{"compound": "Zn3Ga2Ge3N8", "space_group": "Cmm2, #35", "system": "In substituting for Ge (site 2 of 2), 1/6 substitution", "method": "r2SCAN meta-GGA", "ΔE_sub [eV]": 1.27}
{"compound": "PdSiSe3", "space_group": "C2/m, #12", "method": "r2SCAN+rVV10", "calculated energy band gap [eV]": 1.13}
{"compound": "Sr2PtNi3Sb4", "space_group": "P-4m2", "system": "neutral Ni vacancy (4-fold site), 30-atom cell", "method": "PBEsol+DMFT", "largest paramagnetic-state d-shell local moment at long times [μ_B]": 0.125, "largest instantaneous d-shell moment m_inst [μ_B]": 0.980}
{"compound": "MnFeSn4", "space_group": "I422, #97", "system": "(100)-oriented surface, 9.7 Å thin film", "method": "GGA-PBEsol", "magnetization M [μB per atom]": 0.72}
{"compound": "Ba2AuSb", "space_group": "Fm-3m", "system": "(110) surface, 5.7 Å film", "method": "r2SCAN+D3(BJ)", "calculated minimum direct energy gap [eV]": 0.971}
{"compound": "Sn2Si4C3Ge3", "space_group": "Pm", "system": "neutral Ge vacancy (site 2 of 3), 24-atom cell", "method": "HSE06 hybrid DFT", "mean density of states in a window of roughly ±0.4 eV centred on E_F [states/eV per atom]": 0.147}
{"compound": "Zr3Ge2SiN8", "space_group": "Imm2, #44", "system": "neutral N vacancy (next to 1 Ge and 3 Zr), simulation box of 28 atoms", "method": "GGA-PBEsol", "remark": "doubtful: the moment doesn't fit the electron count, so bands are partly filled on this k-mesh", "net spin magnetic moment per cell [μ_B]": 0.580, "maximum local spin moment [μ_B]": 0.045}
{"compound": "Co2AlGe", "space_group": "Fm-3m, #225", "system": "neutral Al-on-Ge antisite defect, simulation box of 32 atoms", "method": "r2SCAN meta-GGA", "mean density of states in a window of roughly ±0.4 eV centred on E_F [states/eV per atom]": 0.320, "spin polarisation in the vicinity of the Fermi level [%]": 39.32, "net spin magnetic moment per cell [μ_B]": 10.13, "maximum local spin moment [μ_B]": 0.756}
{"compound": "Ti3NbZn8", "space_group": "P3m1, #156", "method": "r2SCAN meta-GGA", "lattice parameter a [Å]": 5.032, "c [Å]": 8.072}
{"compound": "Ba4Sr2AlGaO2", "space_group": "I4/mmm, #139", "method": "HSE06 hybrid DFT", "remark": "doubtful: the cell and its end members may not have kept one structure", "mixing energy relative to Ba2SrAlO and Ba2SrGaO in the P4/mmm structure [meV/atom]": 0.136}
{"compound": "SrZn3Ga", "space_group": "I4mm, #107", "system": "neutral Ga vacancy, 25-atom cell, chemical potentials of the pure elements", "method": "GGA-PBEsol", "formation energy E_f [eV]": 1.35}
{"compound": "Ru2AgCu3", "space_group": "Amm2, #38", "method": "MS1", "mean density of states in a window of roughly ±0.2 eV centred on E_F [states/eV per atom]": 1.117}